At the r²SCAN+rVV10 level, the (0001) surface of Sn2O3 (space group R-3) (ending in Sn over 3 O, from the bulk band edges) shows an ionization potential (IP) of 5.29 eV. At the HSE06 level, monoclinic YAgSn2S4(100) (space group P2/m) (terminated by a half-occupied layer of AgSn over 2 S, from the bulk band edges) shows an ionization potential (IP) of 4.10 eV. According to r2SCAN, the (010) surface plane of arsenopyrite (FeAsS) (terminated by AsS over Fe, from the bulk band edges) has an ionization potential (IP) of 5.40 eV. At the r2SCAN level, monoclinic Pb2As3O6Br(001) (space group P2_1/m) (terminated by Br over As, from the bulk band edges) shows an ionization potential (IP) of 6.41 eV. At the HSE06 level, tetragonal RbGdTe4(001) (space group P4/nbm) (terminated by a half-occupied layer of Rb over 2 Te, from the bulk band edges) (remark: The ionisation energy lies outside the usual range, so it may be wrong) shows an ionization potential (IP) of 1.56 eV. At the r²SCAN+rVV10 level, the (100) surface of Hg2CdS3 (space group Cmc21) (ending in HgS over CdS, from the bulk band edges) shows an ionization potential (IP) of 5.30 eV. At the HSE06 level, tetragonal AgCd2InSe4(001) (space group I-42m) (terminated by a half-occupied layer of Cd over 2 Se, from the bulk band edges) shows an ionization potential (IP) of 5.77 eV. According to HSE06, the (011) surface plane of herzenbergite (SnS) (terminated by S over Sn, from the bulk band edges) has an ionization potential (IP) of 5.00 eV. When SnS (Pnma) is measured, the ionisation energy is 4.71 eV (single crystal, 300 K, XPS). At the r²SCAN+rVV10 level, monoclinic Ba2P2S6(010) (space group P2_1/c) (terminated by a half-occupied layer of S over a half-occupied layer of S and P, from the bulk band edges) shows an ionization potential (IP) of 6.42 eV. According to r2SCAN, monoclinic La2ScCrS6(001) (space group P2_1/c) (terminated by a half-occupied layer of La2S2 over 2 S, ScCr, 2 S and La2S2, from the bulk band edges) has an ionization potential (IP) of 4.95 eV. According to r2SCAN, tetragonal PuOF(101) (space group P4/nmm) (terminated by OF over Pu, from the bulk band edges) has an ionization potential (IP) of 2.93 eV. At the HSE06 level, cubic Rb2SnCl6(110) (space group Fm-3m) (terminated by 2 Cl over Rb2SnCl2, from the bulk band edges) shows an ionization potential (IP) of 8.28 eV. According to r²SCAN+U, the (11-20) surface of Co2GeO4 (space group R-3m) (ending in half a plane of CoO2 over CoGeO2, from the bulk band edges) has an ionization potential (IP) of 6.24 eV. According to HSE06, triclinic AlVO4(010) (space group P-1) (terminated by O over AlO (out of Al2VO2), V, O, O and O, from the bulk band edges) has an ionization potential (IP) of 9.11 eV. According to r2SCAN, orthorhombic PdO2(110) (space group Pnnm) (terminated by O over O and 2 Pd, from the bulk band edges) has an ionization potential (IP) of 7.76 eV. At the r²SCAN+rVV10 level, monoclinic AsOF(010) (space group Cc) (terminated by AsF over O, from the bulk band edges) shows an ionization potential (IP) of 6.79 eV. At the HSE06 level, monoclinic Fe3Si2O8(100) (space group P2_1/c) (terminated by O over FeSiO2, from the bulk band edges) shows an ionization potential (IP) of 7.07 eV. According to HSE06, orthorhombic MgB2C2(010) (space group Pnnm) (terminated by a half-occupied layer of Mg over BC, from the bulk band edges) has an ionization potential (IP) of 2.38 eV. According to r²SCAN+rVV10, trigonal ordered Cd0.5Zn0.5Se(10-10) (space group P3m1) (terminated by ZnSe over CdSe, from the bulk band edges) has an ionization potential (IP) of 5.99 eV. At the r2SCAN level, the (10-11) surface of MgPdO3 (space group R3c) (ending in O over Pd, O and Mg, from the bulk band edges) shows an ionization potential (IP) of 6.81 eV. According to HSE06, monoclinic CaMnF5(11-2) (space group C2/c) (terminated by F over F and F, from the bulk band edges) has an ionization potential (IP) of 8.58 eV. According to r2SCAN, monoclinic Bi2Pd(SeO3)4(100) (space group P2_1/c) (terminated by O over BiO, from the bulk band edges) has an ionization potential (IP) of 6.63 eV. At the HSE06 level, monoclinic ordered BeGeAs0.5P1.5(11-1) (space group C2) (terminated by BeP over GeP, from the bulk band edges) shows an ionization potential (IP) of 5.61 eV. According to HSE06, rhombohedral ScSb3Te6(0001) (space group R-3m) (terminated by Te over 3 Te, from the bulk band edges) has an ionization potential (IP) of 5.28 eV. At the r2SCAN level, tetragonal MgNi2O4(101) (space group I4_1/a) (terminated by 2 O over Mg, from the bulk band edges) shows an ionization potential (IP) of 6.47 eV. According to r²SCAN+rVV10, monoclinic Tl2PbGeS4(30-2) (space group P2_1/c) (terminated by S (out of TlPbGeS3) over a half-occupied layer of TlS, Tl0.5Pb0.5Ge0.5S0.5 (out of TlPbGeS3), Tl0.5Pb0.5Ge0.5S2.5 (out of TlPbGeS3), a half-occupied layer of TlS, TlS, TlPbGeS2 (out of TlPbGeS3) and TlPbGeS3, from the bulk band edges) has an ionization potential (IP) of 5.59 eV. At the r²SCAN+rVV10 level, the (010) surface of Ba3SiO (space group Pnma) (ending in half a plane of Ba over BaSi, from the bulk band edges) shows an ionization potential (IP) of 2.22 eV. At the HSE06 level, orthorhombic CaCu2O3(100) (space group Pmmn) (terminated by CaCu2O3 over CaCu2O3, from the bulk band edges) shows an ionization potential (IP) of 5.00 eV. At the HSE06 level, orthorhombic Ta3O7F(100) (space group Cmmm) (terminated by 2 O over Ta3O3F, from the bulk band edges) shows an ionization potential (IP) of 8.49 eV. According to HSE06, trigonal SbI3(10-14) (terminated by a half-occupied layer of I over SbI2, from the bulk band edges) has an ionization potential (IP) of 6.37 eV. According to r2SCAN, the (103) surface of Ba2Mn2OSe2F2 (space group I4/mmm) (ending in MnO over Se, from the bulk band edges) has an ionization potential (IP) of 3.78 eV. According to HSE06, tetragonal LaNbO4(101) (space group I4_1/a) (terminated by LaO over O, from the bulk band edges) has an ionization potential (IP) of 6.29 eV.